{"formula": "cubic WTe2 (tungsten ditelluride)", "sg": "No. 205", "xc": "MACE-MPA-0 (machine-learned potential)", "remark": "doubtful: it includes the strain energy of another functional's geometry", "total energy with respect to the Pmn21 structure [meV atom⁻¹]": 457.4}